Calculations on Cu2AlBSe4 (I-4, No. 82) with strained cells' stresses (r2SCAN+rVV10) yield a longitudinal modulus, as AMSET was given it of 140 GPa.
With strained cells' stresses (r2SCAN), we obtain for Ag2BiO3 (Pnn2, No. 34) a longitudinal modulus, as AMSET was given it of 125 GPa.
Calculations on TlBr2 (Pnna, No. 52) with strained cells' stresses (r2SCAN+rVV10) yield a longitudinal modulus, as AMSET was given it of 24 GPa.
With strained cells' stresses (r2SCAN+rVV10), we obtain for AgZnInTe3 (C2221) (temperature: 600, bands: hse06, carriers: electrons, doping: 19) a longitudinal modulus, as AMSET was given it of 69 GPa.
Calculations on Zn5Te4S (I-4, No. 82) (temperature: 900, bands: hse06, carriers: electrons, doping: 19) with strained cells' stresses (r2SCAN) yield a longitudinal modulus, as AMSET was given it of 90 GPa.
Calculations on CdZn2O3 (Cc) with strained cells' stresses (r2SCAN) yield a longitudinal modulus, as AMSET was given it of 174 GPa.
Calculations on Cd4ZnSe5 (I-4, No. 82) (temperature: 900, bands: hse06, carriers: electrons, doping: 19) with strained cells' stresses (r2SCAN) yield a longitudinal modulus, as AMSET was given it of 77 GPa.
With strained cells' stresses (r2SCAN+rVV10), we obtain for Sr2AuSb (Fm-3m, No. 225) a longitudinal modulus, as AMSET was given it of 77 GPa.
Calculations on Cd4ZnTe5 (I-4, No. 82) (temperature: 900, bands: hse06, carriers: electrons, doping: 19) with strained cells' stresses (r2SCAN+rVV10) yield a longitudinal modulus, as AMSET was given it of 65 GPa.
With strained cells' stresses (r2SCAN+rVV10), we obtain for AlSe (P6_3/mmc, No. 194) (temperature: 600, bands: hse06, carriers: holes, doping: 19) a longitudinal modulus, as AMSET was given it of 56 GPa.
Calculations on AgZnInS3 (Cm) with strained cells' stresses (r2SCAN+rVV10) yield a longitudinal modulus, as AMSET was given it of 94 GPa.
Calculations on NaSb (P2_1/c, No. 14) with strained cells' stresses (r2SCAN) yield a longitudinal modulus, as AMSET was given it of 36 GPa.
With strained cells' stresses (r2SCAN), we obtain for LiVO3 (R-3, No. 148) (temperature: 900, bands: hse06, carriers: electrons, doping: 19) a longitudinal modulus, as AMSET was given it of 175 GPa.
Calculations on ZnSe (P6_222, No. 180) with strained cells' stresses (r2SCAN+rVV10) yield a longitudinal modulus, as AMSET was given it of 125 GPa.
With strained cells' stresses (r2SCAN), we obtain for CuCdAlS3 (Cm) a longitudinal modulus, as AMSET was given it of 113 GPa.
With strained cells' stresses (r2SCAN+rVV10), we obtain for 2H-SnS2 (P-3m1, No. 164) a longitudinal modulus, as AMSET was given it of 66 GPa.
With strained cells' stresses (r2SCAN+rVV10), we obtain for Cu2MgSnTe4 (I-42m) (temperature: 600, carriers: electrons, doping: 19) a longitudinal modulus, as AMSET was given it of 76 GPa.
With strained cells' stresses (r2SCAN+rVV10), we obtain for Sr4BiNTe (I4mm, No. 107) a longitudinal modulus, as AMSET was given it of 75 GPa.
Calculations on CuAlTe2 (I-42d, No. 122) (temperature: 600, bands: hse06, carriers: holes, doping: 19) with strained cells' stresses (r2SCAN+rVV10) yield a longitudinal modulus, as AMSET was given it of 95 GPa.
With strained cells' stresses (r2SCAN+rVV10), we obtain for Nb2Se9 (P-1) a longitudinal modulus, as AMSET was given it of 37 GPa.
With r2SCAN meta-GGA, we obtain for Ag3TaS4 (P-43m, No. 215) (temperature: 600, carriers: electrons, doping: 19) a longitudinal modulus, as AMSET was given it of 38 GPa.
With strained cells' stresses (r2SCAN+rVV10), we obtain for Ca5In2Sb6 (Pbam, No. 55) (temperature: 600, carriers: electrons, doping: 19) a longitudinal modulus, as AMSET was given it of 74 GPa.
With strained cells' stresses (r2SCAN+rVV10), we obtain for Cd2Zn2TeS3 (C2) a longitudinal modulus, as AMSET was given it of 94 GPa.
Calculations on wurtzite MgSe (P6_3mc, No. 186) with strained cells' stresses (r2SCAN+rVV10) yield a longitudinal modulus, as AMSET was given it of 73 GPa.